DFT results

rhombohedral MgRh3Zn2O8 [No. 166], neutral v_O (next to 1 Mg, 2 Rh and 1 Zn), simulation box of 28 atoms / GGA-PBEsol / density of states within about 0.4 eV of the Fermi energy: 0.550 states/eV per atom
rhombohedral Mg2IrCu3 [No. 166] / vdW-DF2 / density of states within about 0.4 eV of the Fermi energy: 0.409 states/eV per atom
orthorhombic SrCu2O3 [No. 65], Co_Cu, x_Co = 25% / LDA / density of states within about 0.4 eV of the Fermi energy: 0.608 states/eV per atom / spin polarisation in the vicinity of the Fermi level: -52.10 % / total spin moment per cell: 1.945 Bohr magnetons / maximum local spin moment: 1.439 Bohr magnetons
tetragonal La2Pt3InSi4 [No. 115], neutral Pt_Si (site 2 of 3), simulation box of 30 atoms / r²SCAN / density of states within about 0.4 eV of the Fermi energy: 0.316 states/eV per atom
Y2PtAl6Ge4 [R-3m], neutral Pt-on-Ge antisite (7-fold site), 52-atom cell / HSE / density of states within about 0.4 eV of the Fermi energy: 0.202 states/eV per atom
Hf4Zr3N8 [C2/m], W substituting for Zr (site 2 of 2), 1 in 6 / r²SCAN / density of states within about 0.4 eV of the Fermi energy: 0.237 states/eV per atom
triclinic Hf2S2SeTe [No. 1] / optB88-vdW / density of states within about 0.4 eV of the Fermi energy: 0.176 states/eV per atom
hexagonal nickel nitride, Pt_Ni, 1 in every 18 substituted / HSE / density of states within about 0.4 eV of the Fermi energy: 0.373 states/eV per atom
BaRh2GaAs [I4mm], Bi substituting for As, 1 in 5 / vdW-DF2 / density of states within about 0.4 eV of the Fermi energy: 0.390 states/eV per atom
cubic La6Pd12PtZn4 [No. 229], pair in the far arrangement / r2SCAN+rVV10 / density of states within about 0.4 eV of the Fermi energy: 0.383 states/eV per atom
orthorhombic VCr2AlB4 [No. 47] / MS-B86bl / density of states within about 0.4 eV of the Fermi energy: 0.383 states/eV per atom
rhombohedral Ir3Te8 / GGA-PBEsol / density of states within about 0.4 eV of the Fermi energy: 0.325 states/eV per atom
orthorhombic CuNiAl3 [No. 63] / HISS (remark: doubtful: it relaxed to a cell whose proportions differ from the given one's by over 8%) / density of states within about 0.4 eV of the Fermi energy: 0.245 states/eV per atom / energy relative to the composition-weighted average of Ni2Al3 and Cu2Al3 in their I4/mmm forms: 29.36 meV atom⁻¹
tetragonal Ti5PdSb2 [No. 140] / r²SCAN / density of states within about 0.4 eV of the Fermi energy: 1.120 states/eV per atom
orthorhombic MnAl6, Au_Mn, 1 in every 4 substituted / GGA-PBEsol / density of states within about 0.4 eV of the Fermi energy: 0.344 states/eV per atom
rhombohedral Y8NSe3S3 [No. 166] / GGA-PBEsol / density of states within about 0.4 eV of the Fermi energy: 0.393 states/eV per atom